hydroxyl-covered monoclinic HfO2(001) with a bridging OH density of 7.6 × 10¹⁴ cm⁻², surface O atom (bonded to 2 Hf, and to Al of the adsorbate; 0.2 Å below the adsorbate-free surface's top heavy atom) beside intact adsorbed AlCl3, coverage 0.95 per nm² by HSE06 ΔSCF on r²SCAN+rVV10 geometries (remark: its lab check passed, but had no case like this; at best metastable, as a reacted form is lower) → O 1s binding energy (referenced to the vacuum level of the adsorbate-free surface, calibrated to one measured line) 535.75 eV, O 1s relative binding energy (substrate line set to zero) 0.44 eV